Computed values

According to r2SCAN+rVV10, C28H37N3O9 in P1 has an electron density-of-states effective mass of 8.1 m0, a CB effective density of states at 300 K of 5.8e+20 per cm³, a spacing of the two lowest CBs of 0.36 eV, a mh of 48 m0, a m*_DOS,h of 14 m0 and a valence band effective density of states Nv at 300 K of 1.4e+21 per cm³.
According to r2SCAN, Bi3Zn2Ta3O14 in R-3m has an electron density-of-states effective mass of 0.54 m0, a CB effective density of states at 300 K of 9.8e+18 per cm³, a spacing of the two lowest CBs of 0.25 eV, a mh of 2.8 m0, a m*_DOS,h of 6.9 m0 and a valence band effective density of states Nv at 300 K of 4.6e+20 per cm³.
At the r2SCAN+rVV10 level, Ba3PtS2 in Immm shows an electron density-of-states effective mass of 1.3 m0, a CB effective density of states at 300 K of 3.8e+19 per cm³, a spacing of the two lowest CBs of 0.44 eV, a mh of 0.73 m0, a m*_DOS,h of 3.1 m0 and a valence band effective density of states Nv at 300 K of 1.4e+20 per cm³.
At the r2SCAN+rVV10 level, K3Bi2InS6 in C2/m shows an electron density-of-states effective mass of 0.73 m0, a CB effective density of states at 300 K of 1.6e+19 per cm³, a spacing of the two lowest CBs of 0.32 eV, a mh of 1.3 m0, a m*_DOS,h of 7.8 m0 and a valence band effective density of states Nv at 300 K of 5.5e+20 per cm³.
According to r2SCAN+rVV10, CsNa2BSeS2 in Pmmn has an electron density-of-states effective mass of 3.0 m0, a CB effective density of states at 300 K of 1.3e+20 per cm³, a spacing of the two lowest CBs of 0.00 eV, a mh of 1.4 m0, a m*_DOS,h of 2.8 m0 and a valence band effective density of states Nv at 300 K of 1.2e+20 per cm³.
According to r2SCAN, NiIn10S10 in Pbam has an electron density-of-states effective mass of 0.19 m0, a CB effective density of states at 300 K of 2e+18 per cm³, a spacing of the two lowest CBs of 0.73 eV, a mh of 0.52 m0, a m*_DOS,h of 0.61 m0 and a valence band effective density of states Nv at 300 K of 1.2e+19 per cm³.
According to r2SCAN, K2B12H12 in Fm-3 has an electron density-of-states effective mass of 0.57 m0, a CB effective density of states at 300 K of 1.1e+19 per cm³, a spacing of the two lowest CBs of 1.05 eV, a mh of 15 m0, a m*_DOS,h of 20 m0 and a valence band effective density of states Nv at 300 K of 2.3e+21 per cm³.
At the r2SCAN+rVV10 level, Cs2PtI2Br4 in I4/mmm shows an electron density-of-states effective mass of 0.48 m0, a CB effective density of states at 300 K of 8.2e+18 per cm³, a spacing of the two lowest CBs of 0.90 eV, a mh of 1.2 m0, a m*_DOS,h of 3.4 m0 and a valence band effective density of states Nv at 300 K of 1.5e+20 per cm³.